DFT results

crystal & system & method & remark & result \\
\hline
tetragonal (P42/nmc) ZrO2 with Be on 3.12% of the cation sites and compensating vacancies on 1.56% of the O sites & stress-free, one quasi-random Zr31BeO63 cell & DFT (PBEsol) & the same calculation in r2SCAN+rVV10 missed its lab check; the cell is held, and may deform if free & ε$_r$^S (static, mean) 46.4; minimum principal static dielectric constant (clamped, constant strain) 20.9; intermediate principal low-frequency dielectric constant at constant strain, ionic plus electronic 53.6; largest eigenvalue of the static dielectric tensor at fixed strain 64.8 \\
polar o-phase of HfO$_2$ (Pca2₁) & (101) layer biaxially strained by +1% & DFT (r2SCAN) & not checked against measurements & ε$_r$^S (static, mean) 22.6; out-of-plane static dielectric constant at fixed strain 20.7; tr(ε$_∞$)/3 4.71; clamped static relative permittivity along a (long axis) 19.6; constant-strain static dielectric constant, b-axis component 25.4; static dielectric tensor component ε$_{33}$ at fixed strain, with 3 along the polar axis c 22.8 \\
P42/nmc-phase ZrO$_2$ whose cation sites are 12.5% La and whose O sites are 3.12% vacant, the vacancies compensating the dopant & Zr$_{28}$La$_4$O$_{62}$ SQS supercell, one configuration, matched to the polar phase's (001) plane at +2% biaxial strain, own lowest-energy orientation & DFT (LDA) & the same calculation in r2SCAN+rVV10 missed its lab check; the tetragonal cell is distorted, and is tetragonal only on average & ε$_r$^S (static, mean) 31.5; ε$_⊥$ at constant strain (4-fold axis in-plane) 35.3; minimum principal static dielectric constant (clamped, constant strain) 24.5; intermediate principal low-frequency dielectric constant at constant strain, ionic plus electronic 30.7; largest eigenvalue of the static dielectric tensor at fixed strain 39.4 \\
tetragonal polymorph of ZrO$_2$ (P42/nmc) with 12.5% of its cation sites taken by Ga and 12.5% by Nb & σ = 0, single SQS configuration, Zr$_{24}$Ga$_4$Nb$_4$O$_{64}$ & hybrid DFT (HSE06) & the same calculation in r2SCAN+rVV10 missed its lab check; the tetragonal cell is distorted, and is tetragonal only on average; the cell is held, and may deform if free; linear only in small fields & ε$_r$^S (static, mean) 44.9; minimum principal static dielectric constant (clamped, constant strain) 18.7; intermediate principal low-frequency dielectric constant at constant strain, ionic plus electronic 55.8; largest eigenvalue of the static dielectric tensor at fixed strain 60.2 \\
Al–Ge co-doped polar o-phase ZrO$_2$ (Pca2_1) with Al on 6.25% and Ge on 3.12% of cation sites, compensated by vacancies on 1.56% of O sites & σ = 0, single SQS configuration, Zr$_{29}$Al$_2$GeO$_{63}$ & r2SCAN+rVV10 & the polar phase is strongly distorted & ε$_r$^S (static, mean) 31.0; clamped static relative permittivity along a (long axis) 20.1; constant-strain static dielectric constant, b-axis component 29.3; static dielectric tensor component ε$_{33}$ at fixed strain, with 3 along the polar axis c 43.5 \\
perovskite SrTiO3 with 3 La for Sr and 3 Al for Ti in 8 formula units & one quasi-random cell, stress-free, space group P1, pseudocubic axes a ≤ b ≤ c, single domain at 0 K and fixed strain & DFT (LDA) & the same calculation in r2SCAN+rVV10 missed its lab check; a very soft mode makes the permittivity uncertain along one axis; omits the quantum motion that keeps real SrTiO3 non-polar & average static dielectric constant 69.3; static dielectric constant along a 70.7; static dielectric constant along b 97.3; static relative permittivity along the c axis 39.8 \\
rutile phase of TiO$_2$ & monodomain C2/m phase under (111) epitaxial strain of -0.5%, referred to ideal rutile axes a ≤ b, fixed-strain response at 0 K & DFT (PBEsol) & the same calculation in r2SCAN+rVV10 missed its lab check; functionals disagree over twofold along one direction; its symmetry isn't settled; undoped rutile TiO2 comes out much too soft & average static dielectric constant 442; out-of-plane static dielectric constant 650; static dielectric constant along a 293; static dielectric constant along b 293; static relative permittivity along the c axis 740 \\
polar orthorhombic (Pca21) Hf0.25Zr0.75O2 with uncompensated vacancies on 4.69% of the O sites & stress-free, one quasi-random Zr24Hf8O61 cell & DFT (PBEsol) & not checked against measurements & ε$_r$^S (static, mean) 25.2; tr(ε$_∞$)/3 6.24; clamped static relative permittivity along a (long axis) 22.6; constant-strain static dielectric constant, b-axis component 27.3; static dielectric tensor component ε$_{33}$ at fixed strain, with 3 along the polar axis c 25.6 \\
polar orthorhombic Hf$_{0.5}$Zr$_{0.5}$O$_2$ (space group 29) with a cation-site Ti fraction of 6.25% & (001) epitaxial film, -2% biaxial strain, alloy modeled by one Hf$_{15}$Zr$_{15}$Ti$_2$O$_{64}$ SQS & DFT (r2SCAN) & not checked against measurements & ε$_r$^S (static, mean) 23.8; out-of-plane static dielectric constant at fixed strain 25.4; tr(ε$_∞$)/3 5.01; clamped static relative permittivity along a (long axis) 20.8; constant-strain static dielectric constant, b-axis component 25.0; static dielectric tensor component ε$_{33}$ at fixed strain, with 3 along the polar axis c 25.4 \\
tetragonal (P42/nmc) ZrO2 with Gd on 6.25% of the cation sites and compensating vacancies on 1.56% of the O sites & clamped to the polar phase's (111) plane at +1% biaxial strain, in its own lowest orientation, one quasi-random Zr30Gd2O63 cell & r2SCAN+rVV10 & this method missed its lab check & ε$_r$^S (static, mean) 50.4; static κ normal to the film at fixed strain, fourfold axis about 55° off the film normal 32.4; minimum principal static dielectric constant (clamped, constant strain) 20.4; intermediate principal low-frequency dielectric constant at constant strain, ionic plus electronic 41.1; largest eigenvalue of the static dielectric tensor at fixed strain 89.7 \\
monoclinic HfO$_2$ of space group P21/c doped with Gd (6.25% of cation sites) and Sc (6.25% of cation sites), compensated by vacancies on 3.12% of O sites & σ = 0, single SQS configuration, Hf$_{28}$Gd$_2$Sc$_2$O$_{62}$ & DFT (LDA) & - & ε$_r$^S (static, mean) 17.2; minimum principal static dielectric constant (clamped, constant strain) 14.8; intermediate principal low-frequency dielectric constant at constant strain, ionic plus electronic 17.5; largest eigenvalue of the static dielectric tensor at fixed strain 19.3 \\
P21/c monoclinic ZrO$_2$ with cation-site La (6.25%) and anion-site H (3.12%) & σ = 0, single SQS configuration, Zr$_{30}$La$_2$O$_{62}$H$_2$ & DFT (PBEsol) & - & ε$_r$^S (static, mean) 21.3; minimum principal static dielectric constant (clamped, constant strain) 17.6; intermediate principal low-frequency dielectric constant at constant strain, ionic plus electronic 22.2; largest eigenvalue of the static dielectric tensor at fixed strain 24.0 \\
P21/c monoclinic Hf$_{0.5}$Zr$_{0.5}$O$_2$ with cation-site Nb (12.5%) and anion-site N (6.25%) & σ = 0, single SQS configuration, Hf$_{14}$Zr$_{14}$Nb$_4$O$_{60}$N$_4$ & r2SCAN+rVV10 & - & ε$_r$^S (static, mean) 20.7; minimum principal static dielectric constant (clamped, constant strain) 16.4; intermediate principal low-frequency dielectric constant at constant strain, ionic plus electronic 22.3; largest eigenvalue of the static dielectric tensor at fixed strain 23.5 \\
Y-doped monoclinic HfO$_2$ (P21/c) with Y on 6.25% of cation sites and charge-compensating vacancies on 1.56% of O sites & Hf$_{30}$Y$_2$O$_{63}$ SQS supercell, one configuration, matched to the polar phase's (001) plane at -1% biaxial strain, own lowest-energy orientation & DFT (LDA) & not checked against measurements & ε$_r$^S (static, mean) 16.8; clamped static out-of-plane κ for the long axis along the film normal and the 2-fold axis in the film plane 14.4; tr(ε$_∞$)/3 4.94; minimum principal static dielectric constant (clamped, constant strain) 14.1; intermediate principal low-frequency dielectric constant at constant strain, ionic plus electronic 17.7; largest eigenvalue of the static dielectric tensor at fixed strain 18.6 \\
P21/c Hf$_{0.5}$Zr$_{0.5}$O$_2$ with 6.25% of the cations replaced by Si & Hf$_{15}$Zr$_{15}$Si$_2$O$_{64}$ SQS supercell, one configuration, matched to the polar phase's (001) plane at +3% biaxial strain, own lowest-energy orientation & DFT (LDA) & not checked against measurements & ε$_r$^S (static, mean) 18.1; low-frequency clamped dielectric constant normal to the film, long and twofold axes in-plane 19.7; tr(ε$_∞$)/3 5.01; minimum principal static dielectric constant (clamped, constant strain) 15.9; intermediate principal low-frequency dielectric constant at constant strain, ionic plus electronic 18.6; largest eigenvalue of the static dielectric tensor at fixed strain 19.7 \\
Pb-doped monoclinic Hf$_{0.5}$Zr$_{0.5}$O$_2$ (P21/c) with Pb on 6.25% of cation sites and charge-compensating vacancies on 3.12% of O sites & σ = 0, single SQS configuration, Hf$_{15}$Zr$_{15}$Pb$_2$O$_{62}$ & DFT (LDA) & - & ε$_r$^S (static, mean) 19.8; minimum principal static dielectric constant (clamped, constant strain) 16.5; intermediate principal low-frequency dielectric constant at constant strain, ionic plus electronic 20.9; largest eigenvalue of the static dielectric tensor at fixed strain 21.9 \\
polar orthorhombic (space group No. 29) HfO$_2$ with Si on 3.12% of cation sites and uncompensated V_O on 1.56% of the O sublattice & σ = 0, single SQS configuration, Hf$_{31}$SiO$_{63}$ & hybrid DFT (HSE06) & not checked against measurements & ε$_r$^S (static, mean) 21.6; tr(ε$_∞$)/3 4.52; clamped static relative permittivity along a (long axis) 18.7; constant-strain static dielectric constant, b-axis component 24.0; static dielectric tensor component ε$_{33}$ at fixed strain, with 3 along the polar axis c 22.0 \\
tetragonal (P42/nmc) HfO2 with Zr on 75% of the cation sites & stress-free, one quasi-random Zr24Hf8O64 cell & DFT (LDA) & the same calculation in r2SCAN+rVV10 missed its lab check & ε$_r$^S (static, mean) 42.8; minimum principal static dielectric constant (clamped, constant strain) 19.7; intermediate principal low-frequency dielectric constant at constant strain, ionic plus electronic 53.8; largest eigenvalue of the static dielectric tensor at fixed strain 54.8 \\
tetragonal (P42/nmc) Hf$_{0.5}$Zr$_{0.5}$O$_2$ co-doped with Y on 12.5% and Ce on 6.25% of the cation sites, with compensating vacancies on 3.12% of the O sites & σ = 0, single SQS configuration, Hf$_{13}$Zr$_{13}$Y$_4$Ce$_2$O$_{62}$ & DFT (r2SCAN) & the same calculation in r2SCAN+rVV10 missed its lab check; the tetragonal cell is distorted, and is tetragonal only on average; nearer to cubic than to tetragonal & ε$_r$^S (static, mean) 28.7; minimum principal static dielectric constant (clamped, constant strain) 27.1; intermediate principal low-frequency dielectric constant at constant strain, ionic plus electronic 28.2; largest eigenvalue of the static dielectric tensor at fixed strain 30.6 \\
P42/nmc-phase HfO$_2$ whose cation sites are 3.12% Nb and whose anion sites are 1.56% N & σ = 0, single SQS configuration, Hf$_{31}$NbO$_{63}$N & hybrid DFT (HSE06) & the same calculation in r2SCAN+rVV10 missed its lab check; the tetragonal cell is distorted, and is tetragonal only on average; functionals disagree widely & ε$_r$^S (static, mean) 27.8; minimum principal static dielectric constant (clamped, constant strain) 18.4; intermediate principal low-frequency dielectric constant at constant strain, ionic plus electronic 31.8; largest eigenvalue of the static dielectric tensor at fixed strain 33.1 \\
perovskite SrTiO3 with 1 Sc for Ti and 1 Ta for Ti in 8 formula units & lowest arrangement found, stress-free, space group Cm, pseudocubic axes a ≤ b ≤ c, single domain at 0 K and fixed strain & DFT (LDA) & the same calculation in r2SCAN+rVV10 missed its lab check; a very soft mode makes the permittivity uncertain along one axis; functionals give different space groups; the cell is polar, so this may be a frozen ferroelectric's response; omits the quantum motion that keeps real SrTiO3 non-polar & average static dielectric constant 451; static dielectric constant along a 101; static dielectric constant along b 630; static relative permittivity along the c axis 630 \\
(110) SrO/BaO superlattice in the rock-salt structure & 1 and 1 cation planes in turn, stress-free, space group P4mm, pseudocubic axes a ≤ b, single domain at 0 K and fixed strain & DFT (LDA) & not checked against measurements; functionals disagree on how polar it is; the cell is polar, so this may be a frozen ferroelectric's response & average static dielectric constant 32.5; static permittivity ε$_⊥$ perpendicular to the layers 38.8; static dielectric constant along a 38.8; static dielectric constant along b 38.8; static relative permittivity along the c axis 19.8 \\
polar orthorhombic ZrO$_2$ (space group 29) with a cation-site Ti fraction of 6.25% & (001) epitaxial film, -2% biaxial strain, alloy modeled by one Zr$_{30}$Ti$_2$O$_{64}$ SQS & DFT (PBEsol) & not checked against measurements & ε$_r$^S (static, mean) 26.3; out-of-plane static dielectric constant at fixed strain 28.2; tr(ε$_∞$)/3 5.67; clamped static relative permittivity along a (long axis) 22.7; constant-strain static dielectric constant, b-axis component 28.1; static dielectric tensor component ε$_{33}$ at fixed strain, with 3 along the polar axis c 28.2 \\
tetragonal polymorph of Hf$_{0.5}$Zr$_{0.5}$O$_2$ (P42/nmc) with 3.12% of its cation sites taken by Al and 3.12% by Ta & σ = 0, single SQS configuration, Hf$_{15}$Zr$_{15}$AlTaO$_{64}$ & DFT (r2SCAN) & the same calculation in r2SCAN+rVV10 missed its lab check; the tetragonal cell is distorted, and is tetragonal only on average; the cell is held, and may deform if free; functionals disagree widely & ε$_r$^S (static, mean) 45.8; minimum principal static dielectric constant (clamped, constant strain) 18.3; intermediate principal low-frequency dielectric constant at constant strain, ionic plus electronic 50.4; largest eigenvalue of the static dielectric tensor at fixed strain 68.6 \\